Calculated properties

Compound; Symmetry; System; Functional; Remark; Result
Co5GaB2; Immm, #71; -; HSEsol; doubtful: it relaxed to a cell whose proportions differ from the given one's by over 8%; calculated electronic band gap 0.0 eV
Co4Pd2Ni; R3m, #160; -; r2SCAN-L; -; "average DOS within approximately ±0.4 eV of the Fermi level 1.095 states/eV per atom; near-E_F spin polarization -68.20 %; highest spin magnetic moment among all atomic sites 1.873 μ_B"
Nb3Rh; Pm-3n; Sb substituting for Nb, 1 in 24; r²SCAN; -; "length of lattice vector a 5.153 Å; ⟨d⟩ from the doped site to its 14 NNs 3.020 Å; relative change in volume per atom 0.263 %"
Ti3SiCN; P-3m1, #164; B_i^0, supercell size: 48 atoms, reference: pure elements; PET-OMat-S (machine-learned potential); -; E_f 0.4 eV
Ca2LaAgF8; I4/mmm, #139; Va_Ca^0, supercell size: 24 atoms, reference: pure elements; PET-OMat-S (machine-learned potential); -; E_f 10.0 eV
V3Pd6CuAg2; Cmmm, #65; -; PET-MAD-S 1.6 (machine-learned potential); -; average volume per atom 15 Å³ per atom
CeAgAs2; P4/nmm; neutral Ag-on-Ce antisite, 32-atom cell; r²SCAN; -; "near-E_F spin polarization 16.49 %; net spin magnetic moment per cell 1.759 μ_B; highest spin magnetic moment among all atomic sites 0.546 μ_B"
AgSn(100) surface; I4/m, #87; slab thickness = 10.6 Å; HSE12s; -; calculated electronic band gap 0.0 eV
CsCl-type CaPd; Pm-3m; (110) surface, 7.4 Å film; HSE06; -; work function Φ 3.2 eV
ordered PtSe1.6Te0.4; P3m1, #156; Cl_Se (site 2 of 8), 1 out of 32; HSE06+D3(BJ); -; average DOS within approximately ±0.4 eV of the Fermi level 0.271 states/eV per atom
KCl3(001) surface; P-1, #2; slab thickness = 22.8 Å; mTASK; -; ionisation energy 7.5 eV
NbVNi6; P-6m2; -; mBEEF; -; ΔH_f -0.2 eV atom⁻¹
Ti3Sn; Pm-3m, #221; Cu_Ti, 1 out of 24; r²SCAN; -; energy of substitution 0.5 eV
SrSn2Ge2(10-11) surface; P-3m1, #164; slab thickness = 10.6 Å; PBEsol+D3(BJ); doubtful: it includes the strain energy of another functional's geometry; surface energy σ 0.8 J/m^2
SrMg6Sn2; P4/mmm, #123; Bi_Sn, 1 out of 8; HSE06; -; energy of substitution -0.1 eV
Pd3Zn2Al2; R-3m; (0001) surface, 20.4 Å film; WC; -; average DOS within approximately ±0.2 eV of the Fermi level 0.308 states/eV per atom
TlPbBr3; Cmcm, #63; -; r2SCAN+rVV10; doubtful: it includes the strain energy of another functional's geometry; ΔH_f -1.2 eV atom⁻¹
BaIrRhCu(11-20) surface; R3m, #160; slab thickness = 4.3 Å; HSE06; -; magnetic moment 0.4 μB per atom
InTaO4; C2/m, #12; -; HSE06; -; calculated electronic band gap 5.2 eV
RhAuCu2(110) surface; P4/mmm, #123; slab thickness = 7.8 Å; rVV10; -; work function Φ 5.2 eV
stannite Cu2HgSnSe4; -; Pd_Sn, 1 out of 5; r²SCAN; -; calculated HOMO-LUMO gap 0.000 eV
BaOsRhP2; I-4m2, #119; -; r²SCAN; -; average DOS within approximately ±0.4 eV of the Fermi level 0.354 states/eV per atom
TaSn3S8; C2/m, #12; -; rVV10; -; ΔH_f -0.6 eV atom⁻¹
MoNi3; P6_3/mmc, #194; Co_Mo, 1 out of 6; r²SCAN; -; energy of substitution -0.1 eV
Hf2BiSb5; Cm; -; PBEsol; -; "longitudinal sound velocity v_l (polycrystalline) 3.761 km s⁻¹; polycrystalline transverse sound velocity 2.132 km s⁻¹; θ_D^el 242.9 K"
Pt2AuTe3; P-3m1; Se substituting for Te, 1 in 18; HSE06; -; average DOS within approximately ±0.4 eV of the Fermi level 0.287 states/eV per atom
VB(110) surface; I4_1/amd, #141; slab thickness = 4.2 Å; PBEsol; -; average DOS within approximately ±0.2 eV of the Fermi level 0.674 states/eV per atom
Ag2InGa2Sn3; C222, #21; -; PBEsol; -; ΔH_f 0.1 eV atom⁻¹
Y5GaSe4; I4/m, #87; -; N12; -; average DOS within approximately ±0.4 eV of the Fermi level 0.348 states/eV per atom
Mg3Pb4S3Se4; Cm; Sb substituting for Se (site 4 of 4), 1 in 12; LDA; doubtful: it includes the strain energy of another functional's geometry; energy of substitution 2.1 eV
Pb3CdSnS5(11-20) surface; R3m, #160; slab thickness = 4.1 Å; vdW-DF2; -; calculated electronic band gap 1.7 eV
InGa4AlP6; Pmm2; neutral P vacancy (site 1 of 6), 24-atom cell, from the pure elements; r²SCAN; -; E_f 3.5 eV